Computed values

formula & case & functional & remark & electron barrier (interface that the polarization points away from) [eV] & electron barrier (interface that the polarization points toward) [eV] & hole barrier (interface that the polarization points away from) [eV] & hole barrier (interface that the polarization points toward) [eV] \\
\hline
a shorted capacitor of polar (Pca21) Hf0.5Zr0.5O2 (001) between Ti-ended TiN(111) electrodes & 8 cation planes thick, ordered alloy, rock-salt TiN strained to fit the film, abrupt single-domain model, polarization counted from cubic fluorite, with 1/6 O removed for each outermost cation at its top interface, polarized away from the top interface & PBEsol on r²SCAN+rVV10 geometries & the same calculation in HSE06 missed its lab check; the film became distorted at an interface & 0.67 & 0.43 & 3.34 & 3.57 \\
polar orthorhombic ZrO$_2$(111) thin film (space group Pca2_1) with nitrogen-terminated VN(111) top and bottom electrodes shorted together & film thickness 6 cation planes, misfit strain taken up by rock-salt VN, sharp interfaces, no domain walls, P measured from cubic fluorite & PBEsol with a finer k-mesh on r²SCAN+rVV10 geometries & the same calculation in HSE06 missed its lab check; the electrode is strained by up to 6.5%; an electrode reconstructed & 0.91 & 1.24 & 2.93 & 2.60 \\
a shorted capacitor of wurtzite AlN (0001) between Mo(111) electrodes & 8 cation planes thick, bcc Mo strained to fit the film, abrupt single-domain model & r²SCAN+rVV10 & the same calculation in HSE06 missed its lab check; an electrode reconstructed & 2.82 & 2.79 & 2.11 & 2.14 \\
wurtzite Al$_{0.67}$Sc$_{0.33}$N(0001) film sandwiched between N-terminated TaN(111) electrodes under short-circuit conditions & single-domain film of 8 cation layers, zigzag-chain ordering of the minority cation, abrupt interfaces, rocksalt TaN coherently strained to the film & TASK on r²SCAN+rVV10 geometries & the same calculation in HSE06 missed its lab check; the electrode is strained by up to 5.4%; an electrode reconstructed & 1.64 & 1.65 & 2.34 & 2.33 \\
shorted MIM capacitor with a wurtzite GaN(0001) dielectric and Cr(110) electrodes & 8 cation planes thick, bcc Cr strained to fit the film, single domain & RPBE on r²SCAN+rVV10 geometries & the same calculation in HSE06 missed its lab check; an interface reacted; sensitive to spin; carriers spilled into the film in r2SCAN+rVV10, so barriers and fields reflect a pinned band edge, not the interface; in GaN, electron barriers came out too high and hole barriers too low & -0.23 & 1.22 & 2.22 & 0.77 \\
short-circuited TiB$_2$/wz-Al$_{0.67}$Sc$_{0.33}$N/TiB$_2$ heterostructure (Ti-terminated electrodes, all layers (0001)-oriented) & abrupt-interface single-domain slab with 8 cation planes, minority cations forming ordered zigzag chains, film lattice imposed in plane on AlB$_2$-type TiB$_2$ & self-consistent HSE06 on r²SCAN+rVV10 geometries & the same calculation in HSE06 missed its lab check; the electrode is strained by up to 6.8%; sensitive to spin; a hybrid is unreliable in the metal & 0.90 & 2.21 & 3.44 & 2.13 \\
shorted MIM capacitor with a wurtzite Al$_{0.67}$Sc$_{0.33}$N(0001) dielectric and Al(111) electrodes & 8 cation planes thick, ordered alloy with zigzag chains of the rarer cation, fcc Al strained to fit the film, abrupt single-domain model, with 1/3 N removed for each outermost cation at its top interface, polarized away from the top interface & LDA on r²SCAN+rVV10 geometries & the same calculation in HSE06 missed its lab check & 0.49 & 0.79 & 2.28 & 1.99 \\
wurtzite GaN(0001) film sandwiched between N-terminated ZrN(111) electrodes under short-circuit conditions & monodomain ferroelectric 8 cation layers thick, rocksalt-structured ZrN strained to be commensurate with it, sharp interfaces & LDA on r²SCAN+rVV10 geometries & the same calculation in HSE06 missed its lab check; carriers spilled into the film in r2SCAN+rVV10, so barriers and fields reflect a pinned band edge, not the interface; in GaN, electron barriers came out too high and hole barriers too low & -0.51 & 0.60 & 2.47 & 1.36 \\
a shorted capacitor of wurtzite Al0.67Sc0.33N (0001) between Ta-ended TaC(111) electrodes & 8 cation planes thick, ordered alloy with zigzag chains of the rarer cation, rock-salt TaC strained to fit the film, abrupt single-domain model & PBEsol with a finer k-mesh on r²SCAN+rVV10 geometries & the same calculation in HSE06 missed its lab check; carriers spilled into the film in r2SCAN+rVV10, so barriers and fields reflect a pinned band edge, not the interface & 0.69 & -0.44 & 1.74 & 2.87 \\
wurtzite AlN(0001) film sandwiched between O-terminated IrO$_2$(100) electrodes under short-circuit conditions & 8 cation monolayers, rutile-phase IrO$_2$ epitaxially strained to the film, monodomain & PBEsol on r²SCAN+rVV10 geometries & the same calculation in HSE06 missed its lab check; an electrode reconstructed; an interface reacted & 2.99 & 2.76 & 1.22 & 1.45 \\
a shorted capacitor of polar (Pca21) Hf0.5Zr0.5O2 (001) between N-ended MoN(0001) electrodes & 8 cation planes thick, ordered alloy, NiAs-type MoN strained to fit the film, abrupt single-domain model, polarization counted from cubic fluorite & PBEsol in Quantum ESPRESSO on r²SCAN+rVV10 geometries & the same calculation in HSE06 missed its lab check; the electrode is strained by up to 8.1%; an electrode reconstructed & 2.29 & 2.63 & 1.78 & 1.44 \\
tetragonal (P4mm) PbZr$_{0.5}$Ti$_{0.5}$O$_3$(001) sandwiched between short-circuited Ag(001) electrodes & 17 cation planes thick, ending in PbO, ordered alloy, fcc Ag strained to fit the film, single domain & HSE06 band edges on the r²SCAN+rVV10 line-up & this method missed its lab check; an interface reacted & 1.74 & 1.43 & 1.79 & 2.10 \\
a shorted capacitor of polar (Pca21) HfO2 (111) between Ir(111) electrodes & 6 cation planes thick, fcc Ir strained to fit the film, abrupt single-domain model, polarization counted from cubic fluorite & LDA on r²SCAN+rVV10 geometries & the same calculation in HSE06 missed its lab check & 2.03 & 2.16 & 2.23 & 2.11 \\
a shorted capacitor of polar (Pca21) Hf0.5Zr0.5O2 (001) between NiO2-ended LaNiO3(001) electrodes & 8 cation planes thick, ordered alloy, cubic perovskite LaNiO3 strained to fit the film, abrupt single-domain model, polarization counted from cubic fluorite & PBEsol on r²SCAN+rVV10 geometries & the same calculation in HSE06 missed its lab check; the electrode is strained by up to 6.2%; an electrode reconstructed; a band edge is near the Fermi level in r2SCAN+rVV10, so carriers may spill into the film & 3.98 & 3.74 & 0.06 & 0.30 \\
ferroelectric Pca2_1 Hf$_{0.5}$Zr$_{0.5}$O$_2$(001) film sandwiched between Mo(110) electrodes under short-circuit conditions & 8 cation planes thick, ordered alloy, bcc Mo strained to fit the film, abrupt single-domain model, polarization counted from cubic fluorite, with 1 O removed for each outermost cation at its top interface, polarized away from the top interface & PBEsol with a finer k-mesh on r²SCAN+rVV10 geometries & the same calculation in HSE06 missed its lab check & 1.17 & 1.32 & 2.87 & 2.72 \\
t-BaTiO$_3$(001) (space group P4mm) between Rh-terminated RhAl(001) electrodes in short circuit & thickness 17 cation planes, terminated by TiO$_2$, RhAl in the CsCl structure strained to match the ferroelectric, abrupt junctions, single-domain state & LDA on r²SCAN+rVV10 geometries & the same calculation in HSE06 missed its lab check; the electrode is strained by up to 5.7%; carriers spilled into the film in r2SCAN+rVV10, so barriers and fields reflect a pinned band edge, not the interface & 0.15 & -0.27 & 1.61 & 2.03 \\
a shorted capacitor of wurtzite Al0.67Sc0.33N (0001) between Cu(111) electrodes & 8 cation planes thick, ordered alloy with zigzag chains of the rarer cation, fcc Cu strained to fit the film, abrupt single-domain model & HSE06 band edges on the r²SCAN+rVV10 line-up & this method missed its lab check & 2.01 & 1.73 & 2.14 & 2.43 \\
short-circuited SrVO$_3$(001)/HfO$_2$(001)/SrVO$_3$(001) capacitor with a polar Pca2_1 film and SrO-terminated electrodes & 8 cation planes thick, cubic perovskite SrVO3 strained to fit the film, abrupt single-domain model, polarization counted from cubic fluorite & PBEsol with a finer k-mesh on r²SCAN+rVV10 geometries & the same calculation in HSE06 missed its lab check; the electrode is strained by up to 7.2%; sensitive to spin & 1.80 & 2.30 & 2.64 & 2.14 \\
polar orthorhombic ZrO$_2$(001) thin film (space group Pca2_1) with cobalt-terminated CoSi$_2$(001) top and bottom electrodes shorted together & 8 cation layers thick, fluorite-type CoSi$_2$ strained to match the film, abrupt interfaces, single domain, polarization relative to cubic fluorite & PBEsol in Quantum ESPRESSO on r²SCAN+rVV10 geometries & the same calculation in HSE06 missed its lab check & 1.25 & 2.27 & 2.62 & 1.60 \\
a shorted capacitor of polar (Pca21) HfO2 (001) between Ta-ended TaN(111) electrodes & 8 cation planes thick, rock-salt TaN strained to fit the film, abrupt single-domain model, polarization counted from cubic fluorite & spin-polarized r²SCAN+rVV10 on geometries relaxed without spin & the same calculation in HSE06 missed its lab check; an electrode reconstructed & 1.27 & 1.94 & 3.74 & 3.06 \\
ferroelectric Pca2_1 Hf$_{0.5}$Zr$_{0.5}$O$_2$(111) film sandwiched between Ru(0001) electrodes under short-circuit conditions & 6 cation planes thick, ordered alloy, hcp Ru strained to fit the film, abrupt single-domain model, polarization counted from cubic fluorite, with 1/4 O removed for each outermost cation at its top interface, polarized away from the top interface & r²SCAN+rVV10 & the same calculation in HSE06 missed its lab check & 1.67 & 2.04 & 2.91 & 2.54 \\
short-circuited SrRuO$_3$/KNbO$_3$/SrRuO$_3$ (001) capacitor with a tetragonal P4mm film and SrO-terminated electrodes & single-domain NbO$_2$-terminated slab, 17 cation layers thick, cubic perovskite SrRuO$_3$ constrained to the slab's in-plane lattice, abrupt contacts & r²SCAN+rVV10 & the same calculation in HSE06 missed its lab check; carriers spilled into the film in r2SCAN+rVV10, so barriers and fields reflect a pinned band edge, not the interface & 0.12 & -0.51 & 1.85 & 2.49 \\
shorted MIM capacitor with a wurtzite Al$_{0.67}$Sc$_{0.33}$N(0001) dielectric and Mo(110) electrodes & 8 cation planes thick, ordered alloy with zigzag chains of the rarer cation, bcc Mo strained to fit the film, abrupt single-domain model, with 2/3 N added for each outermost cation at its top interface, polarized away from the top interface & HSE06 band edges on the r²SCAN+rVV10 line-up & this method missed its lab check; an electrode reconstructed & 2.12 & 1.70 & 2.01 & 2.43 \\
tetragonal (P4mm) BaTiO$_3$(001) sandwiched between short-circuited Pt(001) electrodes & 17 cation planes thick, ending in BaO, at -3% biaxial strain, fcc Pt strained to fit the film, single domain & r²SCAN+rVV10 & the same calculation in HSE06 missed its lab check; an interface reacted & 0.51 & 0.81 & 1.81 & 1.50 \\
ferroelectric Pca2_1 ZrO$_2$(001) film sandwiched between Zr-terminated ZrN(111) electrodes under short-circuit conditions & film thickness 8 cation planes, misfit strain taken up by rock-salt ZrN, sharp interfaces, no domain walls, P measured from cubic fluorite & HSE06 band edges on the r²SCAN+rVV10 line-up & this method missed its lab check; the electrode is strained by up to 6.2%; a band edge is near the Fermi level in r2SCAN+rVV10, so carriers may spill into the film & 1.09 & 0.70 & 4.46 & 4.85 \\
tetragonal (P4mm) PbTiO$_3$(001) sandwiched between short-circuited Pt(001) electrodes & 16 cation planes thick, ending in TiO2 below and PbO above, fcc Pt strained to fit the film, abrupt single-domain model, polarized away from the top interface & HSE06 band edges on the r²SCAN+rVV10 line-up & this method missed its lab check; a band edge is near the Fermi level in r2SCAN+rVV10, so carriers may spill into the film & 1.66 & 0.56 & 1.23 & 2.33 \\
short-circuited RuAl(110)/Hf$_{0.5}$Zr$_{0.5}$O$_2$(001)/RuAl(110) capacitor with a ferroelectric Pca2_1 film & 8 cation layers thick, ordered alloy, CsCl-type RuAl strained to match the film, abrupt interfaces, single domain, polarization relative to cubic fluorite & PBEsol on r²SCAN+rVV10 geometries & the same calculation in HSE06 missed its lab check & 1.45 & 1.33 & 2.60 & 2.72 \\
shorted MIM capacitor with a wurtzite AlN(0001) dielectric and Ag(110) electrodes & 8 cation layers thick, fcc Ag strained to match the film, abrupt interfaces, single domain & TASK on r²SCAN+rVV10 geometries & the same calculation in HSE06 missed its lab check; the electrode is strained by up to 7.0%; an electrode reconstructed & 4.91 & 3.31 & 1.06 & 2.66 \\
short-circuited SrRuO$_3$/BaTiO$_3$/SrRuO$_3$ (001) capacitor with a tetragonal P4mm film and RuO$_2$-terminated electrodes & 17 cation planes thick, ending in BaO, cubic perovskite SrRuO3 strained to fit the film, abrupt single-domain model, with Sr in place of all the outermost cations at its top interface, polarized toward the top interface & TASK on r²SCAN+rVV10 geometries & the same calculation in HSE06 missed its lab check; sensitive to spin & 1.29 & 0.47 & 1.31 & 2.14 \\
polar orthorhombic Hf$_{0.5}$Zr$_{0.5}$O$_2$(111) thin film (space group Pca2_1) with rhodium (111) top and bottom electrodes shorted together & monodomain ordered-alloy ferroelectric 8 cation layers thick, fcc Rh constrained to its in-plane lattice, abrupt interfaces, polarization with respect to Fm-3m fluorite & HSE06 band edges on the r²SCAN+rVV10 line-up & this method missed its lab check & 2.49 & 2.60 & 3.26 & 3.15 \\
shorted MIM capacitor with a wurtzite AlN(0001) dielectric and Cu(001) electrodes & 8 cation layers thick, fcc Cu strained to match the film, abrupt interfaces, single domain & RPBE on r²SCAN+rVV10 geometries & the same calculation in HSE06 missed its lab check; the electrode is strained by up to 6.4% & 3.04 & 2.23 & 1.27 & 2.08 \\
a shorted capacitor of wurtzite Al0.67Sc0.33N (0001) between Pt(111) electrodes & 16 cation planes thick, ordered alloy with zigzag chains of the rarer cation, fcc Pt strained to fit the film, abrupt single-domain model & PBEsol on r²SCAN+rVV10 geometries & the same calculation in HSE06 missed its lab check & 1.54 & 1.85 & 1.28 & 0.97 \\